Al,P-codoped polar orthorhombic Hf₀.₅Zr₀.₅O₂ (Pca2₁) with 6.25% Al and 6.25% P on the cation sites, zero stress, single Hf₁₄Zr₁₄Al₂P₂O₆₄ SQS, single domain, axis 1 ∥ long axis, axis 3 ∥ P (fluorite reference) / DFT-LDA (remark: not checked against measurements) / elastic constant C11 334 GPa / elastic constant C22 338 GPa / elastic constant C33 344 GPa / elastic constant C23 137 GPa / elastic constant C13 122 GPa / elastic constant C12 134 GPa
Ge-doped wurtzite ZnO with Ge on 2.08% of cation sites and charge-compensating vacancies on 2.08% of cation sites, σ = 0, monodomain, single SQS configuration, Zn₄₆GeO₄₈ / GGA-PBEsol (remark: not checked against measurements) / elastic constant C11 188 GPa / elastic constant C12 113 GPa / elastic constant C13 100 GPa / elastic constant C33 202 GPa / elastic constant C44 35 GPa
zinc- and zirconium-codoped wurtzite GaN, with 8.33% and 8.33% of cation sites occupied, respectively, single-domain (0001) epitaxial film, +2% biaxial strain, alloy modeled by one Ga₄₀Zn₄Zr₄N₄₈ SQS / GGA-PBEsol (remark: not checked against measurements) / elastic constant C11 282 GPa / elastic constant C12 105 GPa / elastic constant C13 94 GPa / elastic constant C33 282 GPa / elastic constant C44 83 GPa
polar orthorhombic (Pca21) Hf0.5Zr0.5O2 with Al on 6.25% of the cation sites and F on 3.12% of the anion sites, stress-free, one quasi-random Hf15Zr15Al2O62F2 cell, single domain, axis 1 the long one and 3 along the polarization as counted from fluorite / HSE06 hybrid DFT (remark: not checked against measurements) / elastic constant C11 298 GPa / elastic constant C22 395 GPa / elastic constant C33 393 GPa / elastic constant C23 131 GPa / elastic constant C13 81 GPa / elastic constant C12 116 GPa